| formula | space group | case | functional | result |
|---|---|---|---|---|
| intermetallic SrMg2Bi2 | P-3m1, #164 | using the CaMg2Bi2 cell parameters | DFT-PBEsol | GH 26.30 GPa; Hill-averaged Young's modulus 66.49 GPa; elastic stiffness c11 83.64 GPa; elastic stiffness c12 30.72 GPa; elastic stiffness c13 31.01 GPa |
| TaWS3Se | - | 2D slab, uniaxially strained in-plane by +2%, normal to a shortest lattice vector | DFT-PBE | near-Fermi-level density of states (DOS, window half-width ≈ 0.2 eV) 0.471 states/eV per atom; strain-induced change in total energy 4.180 meV/atom; in-plane uniaxial stress (+ tensile, − compressive) 2.165 N/m |